According to PBEsol + defect scattering theory, N_i–Va_Ta in Ta (Im-3m) has a specific residual resistivity (dilute limit) of 8.34 μΩ cm per at.%.

According to r²SCAN+rVV10, the band of the bend of CH bonded to two C and three Mo (mixed with the bend of CH bonded to two C, Mo and Pt; the 3rd highest in wavenumber of 4 such; 2 modes per cell) at the reacting site after the step Pt(MeCp)Me3 → Pt(MeCp)Me2* + Me* on bare molybdenum (110) substrate (1.1 nm² cell) (remark: such values missed their lab check in r2SCAN+rVV10; other bonds also changed, which the equation doesn't show; the product may have lower forms) has a lowest harmonic frequency in the band of 971 cm^-1 and a ν̃_harm of the band's highest-wavenumber component of 997 cm^-1.

According to TASK, O interstitial near the amorphous Al2O3/amorphous InGaZn4O7 interface (5.7 Å into the amorphous InGaZn4O7 from interface 1, bonded to 1 Ga + 2 Zn at charge +1, bonded to 3 Ga at charge -2) (remark: one site in one model; the glass itself may hold the carrier; the defect moves or rebonds away from this site; the same calculation in HSE06 missed its lab check) has a (+1/0) charge transition level above the a-InGaZn4O7 VBM of 0.12 eV.

According to HSE06 ΔSCF on r²SCAN+rVV10 geometries, a surface Zr atom (bonded to 4 O, and to 2 O of the adsorbate; 0.8 Å below the adsorbate-free surface's top heavy atom) beside reacted acetylacetone (enol) (split into C5H7O2 (on Zr) and H (on O)) on clean (001) face of ZrO2 in the monoclinic phase (coverage 0.93 per nm²) (remark: its lab check passed, but had no case like this; the surface is metastable, as it has a lower form; other products may be lower; less sure for a transition metal in a compound) has a Zr 3d5/2 BE shift from the substrate signal of -0.03 eV.

At the r2SCAN meta-GGA level, an In atom (with a share of the trapped electrons; neighbours O at 2.16, 2.19, 2.22 and 2.28 Å; nearest metal In at 2.95 Å; 2.94 Å from the defect) at interstitial H (charge -1; as a hydroxyl; nearest metals In at 2.4 Å, In at 2.5 Å, In at 2.7 Å, In at 2.9 Å and Ga at 3.2 Å) in non-crystalline In–Ga–Zn oxide with [In]:[Ga]:[Zn] = 10:1:1 (remark: such values missed their lab check, which had only other elements; a learned potential made the glass; it may ionize in a larger cell; metals trap two of the electrons, and in HSE06 such forms are almost never as stable as charge +1; includes a lasting rearrangement of the glass; the sign means little, as η is near 1) shows a QCC C_Q for In-115 of 87 MHz and a quadrupole asymmetry parameter η of 0.69.

According to ωB97M-V/C-PCM//B3LYP-D4, the aqueous cleavage of the Zn-O bond of Zn(OH)(H2O)2-OGa(OH)2(H2O) (a cluster model of an oxide of In, Ga, Zn or Sn, such as IGZO or ITO) by HF (3 further explicit waters, etchant at 1 mol/L, a path on which the metal first binds the new group) (remark: this method missed its lab check; the metal has fewer neighbors than in many solids, so may react far more easily than its film; the metal may hold too few waters; ωB97M-V's barriers on metals are below measured ones; forms with a further bridge, which can be much lower, were left out) has a Δ‡G at 25 °C (greatest increase from the reactants or any preceding local minimum) of 35.1 kJ mol⁻¹ and a log10 of the reaction rate per bond in 1/s from the Eyring equation at 25 °C with 1 M etchant of 6.6.

At the ωB97X-D3(BJ) level, the reactant complex of the gas-phase ligand exchange Al(CH3)2Cl + Si(CH3)3(N(CH3)2) → Al(N(CH3)2)(CH3)2 + SiCl(CH3)3 (singlet) shows an Al-Cl bond length (bond that breaks during the reaction) of 2.17 Å, a Mayer bond order of the Al–Cl bond broken in the reaction of 0.97, a Si-N bond length (bond that breaks during the reaction) of 1.83 Å, a Mayer bond order of the Si–N bond broken in the reaction of 0.82, a separation of the aluminum and nitrogen atoms between which the reaction forms a bond of 2.04 Å and a MBO(Al–N) for the bond formed during the reaction of 0.49.

At the DFT (PBEsol) level, ZrO2 (polar orthorhombic, No. 29) doped with V on 3.12% of cation sites and N on 1.56% of anion sites (stress-free, one quasi-random Zr31VO63N cell) shows an average clamped static dielectric constant of 27.4, a static dielectric constant along the long a axis at fixed strain of 23.3, a low-frequency dielectric constant along [010], clamped cell of 29.9 and an ε33^S (static, polar axis c) of 29.2.

According to rev-vdW-DF2, CH2CHCH2 on the Al/Co-terminated (110) surface of CoAl at an initial AlCl coverage of 6.6 nm⁻² (0.91 nm² cell) (remark: an adsorbed state may be short-lived) has a nearest-neighbour C_ads–Co_surf distance of 2.08 Å, a maximum C-H bond length within the adsorbate of 1.11 Å and a maximum C-C bond length within the adsorbate of 1.48 Å.

According to r2SCAN meta-GGA, an added carbon atom in amorphous Ir45Ta55 (mean over cells, without zero-point energy) (remark: not checked against measurements; a learned potential made the glass) has a solution energy per solute atom at the energetically preferred site, with respect to diamond of -1.44 eV.

According to rev-vdW-DF2, Fe_4 cluster adsorbed on a freestanding MoS2 monolayer with a top-side S vacancy concentration of 1/16 (unreacted with the surface) (remark: the same calculation in r2SCAN+rVV10 missed its lab check; rests on an intact structure that is metastable against reacting with the surface; the flat form isn't level) has an energy of the heaped or upright form relative to the flat-lying form of -0.53 eV.

According to r2SCAN meta-GGA, interstitial In near the interface in model 2 of a-SiO2 on a-InGaZnO4 (0.6 Å into the amorphous SiO2 from interface 1, bonded to 6 O at charge +3, bonded to 6 O at charge +1, Fermi level at the VBM of amorphous InGaZnO4, against tetragonal In) (remark: one site in one model; includes a wider rearrangement of the stack; not converged with the cell's size; not checked against measurements) has a formation energy of the defect with charge q = +3 of -5.03 eV.

According to ωB97M-V//r²SCAN+rVV10, the ligand transfer F* + SnCl4 → Cl* + SnFCl3, which hands Cl to a top Sc atom (originally bonded to 5 F) on ScF3(100) at its fivefold site (1.62 nm² cell) (remark: r2SCAN+rVV10 missed its lab check on barriers; no saddle was found) has an Ea from the adsorbed state of 1.99 eV and a highest overall barrier between any state and a later state, with the desorption step counted of 1.99 eV.

At the DD-PBE0 on HSE06 geometries level, Cu_Zn–N_O in B4 ZnO (charge -1, spin 1/2, about C3v symmetry, nucleus: O with 3 Zn at 1.95 Å and 1 Cu at 2.04 Å, 2.04 Å from the atom with the most spin, mean of 3 alike) shows a ¹⁷O isotropic hyperfine coupling constant of -10.8 MHz, an anisotropic part b of the ¹⁷O hyperfine interaction (A∥ = a_iso + 2b) of -5.03 MHz, a ¹⁷O quadrupole coupling constant of 0.95 MHz and an atomic spin population (Voronoi partitioning) of 0.026 electrons.

At the DFT (PBEsol) level, the band of the rock of SiH3 bonded to O (2 modes per cell) at the reacting site before the step O-H* + O-SiH3* → (O)2SiH2* + H2 (earlier: SiH3(NiPr2) binds at O-H and loses NiPr2 as HNiPr2) on a-InGaZnO4 surface at a coverage of 6.9 OH/nm² (1.2 nm² cell) (remark: such values missed their lab check in r2SCAN+rVV10; one small patch, and a learned potential made the glass) shows a harmonic freq. (intensity-weighted avg.) of 694 cm^-1.

According to LAK on r²SCAN geometries, an In atom (bonded to 6 O; 3.55 Å from the defect) at interstitial H (charge -1; as a hydroxyl; nearest metals Zn at 2.5 Å, Zn at 2.6 Å, Zn at 2.7 Å, In at 2.9 Å and Zn at 3.2 Å) in amorphous indium zinc oxide with an atomic In:Zn ratio of 1:1 (remark: such values missed their lab check, which had only other elements; a learned potential made the glass; it may ionize in a larger cell; metals trap two of the electrons, and in HSE06 such forms are almost never as stable as charge +1) has a QCC C_Q for In-115 of -136 MHz.